DFT results

a near-interface Ge dangling bond with three O back-bonds at GeO2/Ge(001) (3.7 Å into the amorphous GeO2 from interface 2, total charge 0, reaction: Ge-H + NH3 → Ge-NH2 + H2) was studied in HSE06 (remark: one path at one site in one model; the bonds that change differ from those named; not checked against measurements), where its initial-state energy EIS referenced to the isolated neutral passivated dangling bond and NH3(g) equals 0.36 eV and its transition-state energy relative to the isolated neutral passivated site and gas-phase NH3 equals 1.64 eV.